Computed values

| Formula | Space group | Method | Electronic contribution to the dielectric constant from r2SCAN |
|---|---|---|---|
| CuSi$_{2}$BAs$_{4}$ | #82 | r2SCAN meta-GGA | 14.00 |